Simulation summary

[HSE] 2H-MoTe2 (P63/mmc), molybdenum-site beryllium (BeMo): Be–Te nearest-neighbour bond length for charge -2 = 2.52 Å, off-centre displacement of the Be atom at charge -2 = 1.31 Å
[rev-vdW-DF2] P at a subsurface interstitial site of Pt(111), 2.1 × 10¹⁴ P atoms/cm², most stable position in the 2.15–4.3 Å depth range (remark: this method missed its lab check on pure metals; a whole plane shifted sideways, so it may depend on the slab's size): solution energy of phosphorus with respect to gaseous PH3 less 3/2 H2 (exothermic negative) = 0.12 eV, energy referenced to phosphorus adsorbed on the surface = 2.55 eV
[HSE06//r²SCAN+rVV10] diamond(100)-(2×1), with one H on each dimer atom, after adsorbing 2.0 O per nm², reaction H2O(g) → O(surface) + H2(g), surface unit cell of 1.01 nm² (remark: r2SCAN+rVV10 missed its lab check on metals; a rebuilt layer, which a real surface needn't reach): integral reaction energy at this coverage, averaged from zero coverage = 0.96 eV
[harmonic transition-state theory on RPBE//rev-vdW-DF2] surface reaction HCOOH_ads → HCOO_ads + H_ads on Ir(211) with 9.1 × 10¹⁴ cm⁻² of preadsorbed CO, 1.09 nm² surface supercell: log10 of the reverse rate coefficient in s⁻¹ per surface site at 300 °C, for unit coverages of the reacting species = 5.9
[r²SCAN on HSE06 geometries] wurtzite AlN (P63mc), Ta on Al's site, charge +1, spin 1/2, about Cs symmetry, nucleus: Al with 4 N at 1.86 to 1.90 Å, 3.2 Å from the atom with the most spin, mean of 2 alike (remark: the sign means little, as η is near 1): quadrupole coupling constant C_Q(²⁷Al) = -3.53 MHz
[r²SCAN] near-interfacial V_Ge center in a HfO2-on-Ge(001) stack, upper Ge(001)/HfO2 interface 1, 4.7 Å into the Ge, site with 4 Ge bonding partners, E_F at the VBM of Ge, against Ge (remark: one site in one model; not checked against measurements): E_form(q = +2) = 3.66 eV, E_form(q = +1) = 3.15 eV, E_form(q = 0) = 2.73 eV, E_form(q = -3) = 3.23 eV
[r²SCAN+rVV10 on r²SCAN geometries] an extra La atom in densified amorphous SiO2, mean over cells' lowest sites (remark: not checked against measurements; the glass is a bond-switching model): trap level E_t − E_v (3+/+) = 2.63 eV, trap level E_t − E_v (+/0) = 5.04 eV
[PBEsol on rescaled r²SCAN geometries] Al3 Nb1 (I4/mmm), phosphorus interstitial defect (P_i), p(PH3) = p(H2) = 1 bar, assuming no compound formation (remark: not checked against measurements): log10 of the phosphorus solubility (atoms per host atom) at 100 °C = -49.5, log10 of the phosphorus solubility (atoms per host atom) at 400 °C = -27.0, log10 of the phosphorus solubility (atoms per host atom) at 800 °C = -16.5
[optB88-vdW//rev-vdW-DF2] SiH3CH3 adsorbed on Ni-precovered (15.6 nm⁻²) Si-terminated NiSi2(111), 1.15 nm² surface supercell (remark: the same calculation in rev-vdW-DF2 missed its lab check on clean surfaces; it binds differently on the clean surface): ΔΔE_ads vs. clean surface (positive = weaker binding) = -1.05 eV
[rev-vdW-DF2] Ge(001)-2×1 surface without adsorbates, band of the bend of GeH bonded to three Ge (2 modes per cell) at the reacting site after the step AsH3(g) → AsH2* + H* (at the two atoms of one dimer (bare Ge and bare Ge)), 2.6 nm² supercell (remark: the product may have lower forms): harmonic band position averaged over modes with intensities as weights = 517 cm^-1
[rev-vdW-DF2] NiCl2(ad) + Al(N(CH3)2)2(ad) → NiCl(ad) + Al(N(CH3)2)2Cl(ad) on NiAl(100) (Al-terminated) (remark: the saddle is only one stage's, and another may be higher; DFT didn't follow the whole path): breaking Ni-Cl bond distance at the TS = 2.37 Å, length of the forming Al-Cl bond in the transition state = 3.16 Å, magnitude of the TS imaginary frequency with the slab atoms held fixed = 38 cm^-1, net QTAIM charge on the adsorbate in the transition state = -2.95 e, ZPE difference between transition state and initial state = -0.04 eV
[HSE06 ΔSCF on r²SCAN geometries] amorphous In-Ga-O with In:Ga = 1:2, Ga atom (neighbours O at 1.85, 1.85, 1.85 and 1.87 Å; nearest metal Ga at 2.94 Å; 2.57 Å from the defect) at an O vacancy (charge +2; the missing O was bonded to 3 Ga; nearest metals Ga at 2.2 Å, Ga at 2.6 Å, Ga at 2.6 Å, Ga at 3.1 Å and Ga at 3.2 Å) (remark: not checked against measurements; a learned potential made the glass; includes a lasting rearrangement of the glass; without the cell's charged background, about 0.2 eV higher per unit of positive charge): core-electron binding energy shift ΔCEBE of Ga 2p from the Ga mean in the defect-free film = 0.59 eV